Calculated properties

gaseous InMe3, name: trimethylindium (TMIn); CCSD(T)//ωB97X-D3(BJ) (remark: not checked against measurements); vertical ionization energy 9.10 eV; adiabatic ionization potential 8.09 eV; EA_ad 0.28 eV; VDE (anion) 0.98 eV